| Compound | Space group | Functional | Excess of the least direct gap over the band gap by DD-r2SCANH [eV] |
|---|---|---|---|
| bismuth sesquioxide | No. 15 | DD-r²SCANH with spin-orbit coupling | 0.37 |